Computed values

formula; symmetry; system; method; remark; result
ScTaMn₄; No. 187; +2.4% biaxial strain in the (0001) plane; PBE; -; near-Fermi-level density of states (DOS, window half-width ≈ 0.4 eV) 1.319 states/eV per atom
MnCdCl₄; -; 2D form; PBE; -; conduction band minimum below the vacuum level 4.3 eV
Al₂NP; No. 160; +0.5% uniaxial strain along [1-100]; r2SCAN; -; lowest optical-branch frequency at the BZ center (negative for an imaginary mode) 162.5 1/cm
In₃PBi₂; No. 156; -; PET-OMat-S (machine-learned potential); -; bulk modulus B0 34 GPa
HgPtO₂; No. 166; -; LAK; -; computed VBM–CBM gap 0.0 eV
NaMoS₃; No. 221; -; PBEsol; -; near-Fermi-level density of states (DOS, window half-width ≈ 0.2 eV) 0.549 states/eV per atom
Zr₂VN₃; No. 71; -; TPSS; -; "near-Fermi-level density of states (DOS, window half-width ≈ 0.2 eV) 0.387 states/eV per atom; spin polarisation near the Fermi level 15.94 %; maximum spin magnetic moment on a single atom 1.429 μ_B"
GaSbSe3; -; sheet; PBE; doubtful; conduction band minimum below the vacuum level 5.0 eV
In3GaO6; R3; -2.4% biaxial strain in the (0001) plane; PBEsol; -; lattice strain Δd/d0 of the (0001) planes 2.475 %
Al₃As₂Sb; No. 119; Imm2 order; SevenNet-l3i5 (machine-learned potential); -; average volume per atom 26 Å³ per atom
Co₂PtPd₂Si₅; No. 99; -; PET-OMat-S (machine-learned potential); -; heat of formation -0.3 eV/atom
GaInAl₂N₄; No. 123; -; PET-OMat-S+D3(BJ) (machine-learned potential); -; heat of formation -0.6 eV/atom
Ge₂BiAsTe₅; No. 156; -; rev-vdW-DF2; -; electron effective mass m* 0.10 m0
Sr₂PbRuO₆; No. 123; -; SevenNet-0 (machine-learned potential); -; "isotropic shear modulus μ (Hill approximation) 48.15 GPa; E_Hill 127.0 GPa; C11 191.5 GPa; C12 107.8 GPa; C13 66.11 GPa; C33 192.2 GPa"
Ca2PI; R-3m; +2.4% uniaxial strain along [11-20]; GLLB-SC; doubtful; electron effective mass m* 0.49 m0
IrPtNi2Si4; Pm; -; PBE; -; near-Fermi-level density of states (DOS, window half-width ≈ 0.2 eV) 0.279 states/eV per atom